Calculated properties

Formula, System, Method, Remark, Result
bare Ru(0001) slab, "reaction Ru(EtCp)2 → C14H17Ru* + H* (by C-H scission; Ru(EtCp)2 = bis(ethylcyclopentadienyl)ruthenium) at a full inhibitor layer of 1-octanethiol (bound by OctSH → C8H17S* + ½ H2; 5.7 per nm²), less one molecule per cell,, 1.57 nm² cell", r2SCAN+rVV10, an unconfirmed saddle; the reference layer relaxed to a lower form, reacting C-H distance at the transition state 1.56 Å; reacting H-Ru distance at the transition state 1.71 Å; reacting C-Ru distance at the transition state 2.30 Å
bare Cu(111), "reaction Ru(EtCp)2 → C14H17Ru* + H* (by C-H scission; Ru(EtCp)2 = bis(ethylcyclopentadienyl)ruthenium) at a full inhibitor layer of thiophene (bound by thiophene → C4H3S* + ½ H2; 4.7 per nm²), less one molecule per cell,, 1.48 nm² cell", r2SCAN+rVV10, -, reacting C-H distance at the transition state 1.72 Å; reacting H-Cu distance at the transition state 1.59 Å; reacting C-Cu distance at the transition state 2.22 Å